[rev-vdW-DF2//r2SCAN+rVV10] amorphous RuO2 film on Ru(0001) bearing 3.8 OH/nm² (model of the native oxide on Ru), reaction O-[C3H9Si]* + Ru(EtCp)2 → O-Ru(EtCp)* + [C3H9Si]EtCp (Ru(EtCp)2 = bis(ethylcyclopentadienyl)ruthenium) at a full inhibitor layer of (dimethylamino)trimethylsilane (bound by SiMe3(NMe2) + H* → SiC3H9* + C2H7N; 2.5 per nm²), less one molecule per cell,, 1.57 nm² periodic slab model (remark: not checked against measurements; a structure isn't fully relaxed; from a constrained structure, not a true saddle; its electronic state is in doubt; one patch of a glass that a learned potential made; other bonds change too): transition-state energy (relative to the separated reactants) = 2.90 eV, activation barrier (from the adsorbed state) = 3.66 eV
[HSE06 + Boltzmann transport with a constant relaxation time] YCoSi2 [Cmcm], r2SCAN structure, axes c < a < b (remark: the same calculation in r2SCAN missed its lab check on Hall coefficients for a constant mean free path; so anisotropic that a polycrystal's value can lie far from the mean): ordinary weak-field Hall coefficient at 295 K (negative if electron-like) (field along a) = 1.72 ×10⁻¹⁰ m³/C, ordinary weak-field Hall coefficient at 295 K (negative if electron-like) (field along b) = 0.725 ×10⁻¹⁰ m³/C, ordinary weak-field Hall coefficient at 295 K (negative if electron-like) (field along c) = 1.07 ×10⁻¹⁰ m³/C, ordinary weak-field Hall coefficient at 295 K (negative if electron-like) (averaged over directions) = 1.17 ×10⁻¹⁰ m³/C